Simulation summary

1. amorphous In-Ga-Zn oxide (In:Ga:Zn = 1:4:1), Ga atom (bonded to 5 O at 1.87 to 2.03 Å), defect-free, quenched sample 8: r2SCAN with semicore states (remark: such values missed their lab check; a learned potential made the glass) nuclear quadrupole coupling constant C_Q of ⁷¹Ga -14.4 MHz
2. a-InGaZnO (In:Ga:Zn = 1:3:2), Ga atom (bonded to 4 O; 3.16 Å from the defect) at an O vacancy with one H 3.9 Å away (charge -1; as H on metal; the missing O was bonded to 1 Ga and 3 Zn; the metals nearest to the vacant site are Ga at 1.6 Å, Zn at 1.6 Å, Ga at 2.0 Å, Ga at 3.2 Å and Ga at 3.3 Å): LAK on r2SCAN geometries (remark: such values missed their lab check; a learned potential made the glass; it may ionize in a larger cell; metals trap two of the electrons, and in HSE06 such forms are almost never as stable as charge +1; the sign means little, as η is near 1) nuclear quadrupole coupling constant C_Q of ⁷¹Ga -9.8 MHz